First-principles data

We ran HSE06 on Sr5PbNb36O96 (space group C2) and found that its theoretical E_gap is 3.37 eV.
When InAsO3 (space group Pnma) is calculated with r2SCAN+rVV10, the density ρ is 6.37 g/cc, the energy relative to competing phases is 23 meV atom⁻¹ and the E_coh is 4.41 eV per atom.
We ran derived from HSE06, and from the study of self-trapping (r2SCAN+rVV10, with the carrier's self-interaction removed), with any spin-orbit correction on Li7NbO6 (space group P1) and found that its theoretical Eg (incl. any SOC shift) − STH level depth is 2.86 eV.
When Zr4CuAl (space group P4/mmm) is calculated with r2SCAN, the bulk modulus B0 is 105 GPa.
When La16FeO16Se3S8 (space group Cm) is calculated with HSE06, the theoretical E_gap is 1.21 eV.
We ran r2SCAN+rVV10 on Zn2Pb2SbP3 (space group C2) and found that its magnetization M is 0.00 μB per atom.
When Na2ZnSe2 (space group Ibam) is calculated with r2SCAN, the optical dielectric constant calculated with r2SCAN is 4.55.
When spinel Y2CdSe4 is calculated with the study of doping limits (r2SCAN, against HSE06's band edges), the n-type Fermi-level limit below EC is -0.796 eV and the p-type doping limit relative to the valence band maximum is 0.24 eV.
When the (100) surface of CaY16Zn7S32 (space group P-43m) is calculated with r2SCAN, the ionisation energy is 5.62 eV.
When Hg7Cd24SnSe32 (space group P-43m) is calculated with r2SCAN+rVV10, the magnetization M is 0.00 μB per atom.
When the (211) surface of YPd (space group Pm-3m) is calculated with r2SCAN, the E_surf is 1.18 J m⁻².
When a (10-14) slab of thallium antimony ditelluride (TlSbTe2) (space group R-3m) is calculated with r2SCAN, the ionisation energy is 4.60 eV.